Calculated properties

r²SCAN predicts that a (110)-oriented surface of Zr-Ti-Ag compound Zr3Ti2Ag [P4/mmm, tetragonal] (8.7 Å thick) has a surface energy σ of 1.66 J m-2.

r²SCAN gives a (11-20)-oriented surface of Cd3ZnS4 (cadmium zinc sulfide) [R3m, rhombohedral] (6.0 Å thick) a surface energy σ of 0.47 J m-2.

r²SCAN predicts that a (11-20)-oriented surface of U-Hg compound UHg2 [P6/mmm, hexagonal] (5.1 Å thick) (remark: doubtful: it includes the strain energy of another functional's geometry) has a surface energy σ of 0.86 J m-2.

r²SCAN gives the (11-20) surface of CoPt2Ni4 [R3m] (5.2 Å film) a surface energy σ of 2.11 J m-2.

HSE06 predicts that a (10-10)-oriented surface of Mg-Au-Cu-Sn compound Mg2Au4CuSn [R-3m, rhombohedral] (5.3 Å thick) (remark: doubtful: it includes the strain energy of another functional's geometry) has a surface energy σ of 0.77 J m-2.

vdW-DF-cx predicts that the (001) surface of Ti2TaNb3 [P-1] (13.8 Å film) (remark: doubtful: it includes the strain energy of another functional's geometry) has a surface energy σ of 2.55 J m-2.

PET-MAD-S 1.6 (machine-learned potential) gives the Rb2Cs2OAt2(100) surface [I4/mmm, tetragonal] (8.5 Å thick) a surface energy σ of 0.19 J m-2.

optPBE-vdW predicts that a (110)-oriented surface of Ta-Rh-Co-Zn compound TaRhCoZn [F-43m, cubic] (6.4 Å thick) (remark: doubtful: it includes the strain energy of another functional's geometry) has a surface energy σ of 1.97 J m-2.

HSE06 gives the (10-10) surface of Fe2Co [P-3m1] (10.3 Å film) (remark: doubtful: it includes the strain energy of another functional's geometry) a surface energy σ of 2.57 J m-2.

r2SCAN+SOC gives a (11-20)-oriented surface of SrPtAs (strontium platinum arsenide) [P-6m2, hexagonal] (8.5 Å thick) (remark: doubtful: it includes the strain energy of another functional's geometry) a surface energy σ of 0.99 J m-2.

PBEsol gives a (10-10)-oriented surface of Al2O3 (aluminum oxide) [P63/mmc, hexagonal] (10.5 Å thick) a surface energy σ of 1.59 J m-2. In the lab, Al2O3 (phase not stated) shows a mean surface energy of 0.905 J/m² (face).

r2SCAN+D3(BJ) predicts that a (110)-oriented surface of Ta-Pt compound TaPt [P4/nmm, tetragonal] (14.2 Å thick) has a surface energy σ of 2.65 J m-2.